First-principles data

La3Ag2Al4, (001)-oriented film, about 8 Å thick (on the ordered crystal's own axes), with Zn for the outermost Al; DFT-HSE06; density of states within about 0.2 eV of the Fermi energy 0.617 states/eV per atom
Ca2Pd2Bi, (100) film, about 8 Å thick (on the ordered crystal's own axes); DFT-HSE06 (remark: doubtful); density of states within about 0.2 eV of the Fermi energy 0.283 states/eV per atom